Simulation summary

We ran DFT-r2SCAN on the (11-20) 2H-Ge surface (film thickness: 12.0 Å, termination: H) (remark: doubtful: it includes the strain energy of another functional's geometry) and found that its surface energy referenced to the bulk and molecular H2 is 0.358 J m⁻². When the (11-20) rhombohedral ordered Si0.5Ge0.25Sn0.25 surface (No. 160) (film thickness: 8.2 Å, termination: H) is calculated with DFT (LDA) (remark: doubtful: it includes the strain energy of another functional's geometry), the surface energy referenced to the bulk and molecular H2 is 0.079 J m⁻². We ran PET-OMat-S (machine-learned potential) on the (11-20) rhombohedral ordered Si0.5Ge0.5 surface (No. 166) (film thickness: 3.9 Å, termination: H) and found that its surface energy referenced to the bulk and molecular H2 is 0.138 J m⁻². We ran DFT-PBE on the (001) surface of α-Sn (Fd-3m) (6.6 Å film, hydrogen-capped) and found that its surface energy referenced to the bulk and molecular H2 is 0.635 J m⁻². When the (0 0 1) Si-I surface (film thickness: 4.1 Å, termination: H) is calculated with DFT-PBEsol, the surface energy referenced to the bulk and molecular H2 is 0.483 J m⁻². When the (11-20) trigonal ordered Sn0.25Si0.75 surface (No. 156) (film thickness: 6.1 Å, termination: H) is calculated with SevenNet-0 (machine-learned potential), the surface energy referenced to the bulk and molecular H2 is 0.045 J m⁻². When the (10-10) 4H-SiC surface (No. 186) (film thickness: 10.7 Å, termination: H) is calculated with PBE+D3 (remark: doubtful: it includes the strain energy of another functional's geometry), the surface energy referenced to the bulk and molecular H2 is 0.054 J m⁻². We ran PET-OMat-S (machine-learned potential) on the (0 1 0) orthorhombic SnGe4Si surface (No. 44) (film thickness: 6.2 Å, termination: H) and found that its surface energy referenced to the bulk and molecular H2 is 0.232 J m⁻². We ran PET-MAD-S 1.6 (machine-learned potential) on a (11-20)-oriented surface of trigonal SnSi5 (tin silicide) (No. 156) (film thickness: 4.0 Å, termination: H) and found that its surface energy referenced to the bulk and molecular H2 is 0.216 J m⁻². When the (1 0 1) body-centered tetragonal C surface (film thickness: 6.5 Å, termination: H) is calculated with DFT (LDA), the surface energy referenced to the bulk and molecular H2 is -0.732 J m⁻². When the (1 1 0) zinc-blende Si0.5Sn0.5 surface (film thickness: 10.7 Å, termination: H) is calculated with DFT-PBE, the surface energy referenced to the bulk and molecular H2 is 0.286 J m⁻². When the (1 0 0) orthorhombic SnSi2Ge3 surface (No. 31) (film thickness: 6.1 Å, termination: H) is calculated with PET-OMAD-S (machine-learned potential), the surface energy referenced to the bulk and molecular H2 is 0.252 J m⁻².